Computed values

* ordered Al1.5In0.5O3 [R3]: SevenNet-l3i5 (machine-learned potential) (remark: without LO-TO splitting) highest-frequency Γ mode without LO–TO splitting 694 cm-1
* RhCo2 [P-3m1]: PET-OMat-S (machine-learned potential) (remark: without LO-TO splitting) highest-frequency Γ mode without LO–TO splitting 269 cm-1
* ZrTe2, free-standing 2D crystal: CHGNet 0.3.0 (machine-learned potential) (remark: without LO-TO splitting) highest-frequency Γ mode without LO–TO splitting 123 cm-1
* BiBaO2I [Cmcm]: SevenNet-0 (machine-learned potential) (remark: without LO-TO splitting) highest-frequency Γ mode without LO–TO splitting 537 cm-1
* AlGaNP [P3m1]: LDA (remark: without LO-TO splitting) highest-frequency Γ mode without LO–TO splitting 671 cm-1
* ordered MgS0.5Se0.5 [P4/mmm], uniaxial strain ∥ [110]: -1.5%: PBE (remark: without LO-TO splitting) highest-frequency Γ mode without LO–TO splitting 262 cm-1
* Re5As4 [I4/m]: PET-OMAD-S (machine-learned potential) (remark: without LO-TO splitting) highest-frequency Γ mode without LO–TO splitting 283 cm-1
* Ga4CdMgO8 [F-43m], +2% biaxial strain parallel to (001), zero out-of-plane strain: PBE (remark: without LO-TO splitting) highest-frequency Γ mode without LO–TO splitting 671 cm-1